First-principles data

formula & symmetry & system & functional & calculated bandgap energy [eV] & experiment \\
\hline
K$_2$SiO$_3$ & Cmcm & - & DFT-r2SCAN & 4.51 & - \\
CaLa3Mg5 & R-3 & - & DFT-r2SCAN & 0.00 & - \\
Rb$_4$CaCr$_3$Cl$_{12}$ & R-3 & - & DFT-HSE06 & 2.69 & - \\
AcNiSb & F-43m & - & DFT-HSE06 & 0.69 & - \\
SiSe & P-1 & - & r2SCAN+rVV10 & 0.27 & - \\
FeNiSi & Pnma & spin-restricted & DFT-r2SCAN & 0.00 & - \\
Rb$_2$CaSc$_2$Te$_5$ & R3m & - & DFT-HSE06 & 0.94 & - \\
RaOs$_2$O$_6$ & P-31m & - & DFT-HSE06 & 2.11 & - \\
Ge$_2$SiP$_4$ & C2/m & - & r2SCAN+rVV10 & 0.58 & - \\
ScTiPt2 & I4/mmm & - & DFT-r2SCAN & 0.00 & - \\
S & P2/c & - & r2SCAN+D4 & 1.96 & S (orthorhombic, Fddd): band gap 2.6 eV \\
Tl2TiO5 & Pnma & - & DFT-HSE06 & 1.92 & - \\
Ti$_3$RuGa$_2$Ge$_3$ & P1 & - & DFT-r2SCAN & 0.00 & - \\
LaNbF7 & P21/c & - & r2SCAN+rVV10 & 2.69 & - \\
LaGaAl & I4$_1$md & - & DFT-r2SCAN & 0.00 & - \\
Tl$_4$SnTe$_3$ & I4/mcm & - & r2SCAN+rVV10 & 0.21 & - \\
PtGaTaTe5 & P21/m & - & r2SCAN+rVV10 & 0.00 & - \\
AgZnGaSe3 & Cm & - & DFT-HSE06 & 1.14 & - \\
BiInO$_3$ & C2/c & - & DFT-HSE06 & 4.18 & - \\
CrHfO5 & R-3m & - & r2SCAN+rVV10 & 1.22 & - \\
CaY$_5$Co$_6$C$_6$ & P-4m2 & - & DFT-r2SCAN & 0.00 & - \\
CaCoCrWSe$_6$ & P-31c & - & DFT-r2SCAN & 0.00 & - \\
AgCuRhTiO$_4$ & C2/m & - & r2SCAN+U & 0.00 & - \\
Cd4Nb2O9 & P-3c1 & - & DFT-HSE06 & 3.87 & - \\